Computed values

formula  functional  result
P-3m1 SrMg2Sb2 (10-11)/Cmc21 barium zinc fluoride (110) stack  r2SCAN+rVV10 with HSE06 band edges  valence-band edge of SrMg2Sb2 above that of BaZnF4 4.88 eV; conduction-band edge of SrMg2Sb2 above that of BaZnF4 -0.996 eV
I-42d zinc cyanamide (110)/P4mm barium titanate (110) stack  r2SCAN+rVV10 with HSE06 band edges  valence-band edge of ZnCN2 above that of BaTiO3 1.13 eV; conduction-band edge of ZnCN2 above that of BaTiO3 2.76 eV
Pmc21 InGaN2 (110) [wurtzite (10-10)]/P212121 barium metasilicate (001) stack  r2SCAN+rVV10 with HSE06 band edges  valence-band edge of InGaN2 above that of BaSiO3 2.19 eV; conduction-band edge of InGaN2 above that of BaSiO3 -2.67 eV
P212121 BaGeO3(001) on C2/m Ga2O3(100)  r2SCAN+rVV10 with HSE06 band edges  valence-band edge of BaGeO3 above that of Ga2O3 -0.123 eV; conduction-band edge of BaGeO3 above that of Ga2O3 1.21 eV